r²SCAN gives Ru segregant at the coincidence interface between Ir(111) and β-Si3N4(0001) (one solute atom per 1.60 nm², with Si3N4 strained 3.2% and 3.2% to fit a 25:3 surface-cell match at 30° rotation) (remark: not checked against measurements; an idealized interface, with no sites tried inside the Si3N4; the fracture surfaces are metastable) a ΔE_seg^s, bulk Ir substitutional site → Ir fracture surface (negative if segregation is favored) of -0.11 eV.